Simulation summary

When cubic AlSb (F-43m) (tensile loading in the [111] direction, uniaxial stress state) is calculated with DFT-r2SCAN, the shortest Al–Sb bond length at peak stress among bonds present in the unstrained crystal is 2.7 Å and the maximum Al–Sb bond length at peak stress (bonds as defined in the unstrained crystal) is 3.11 Å.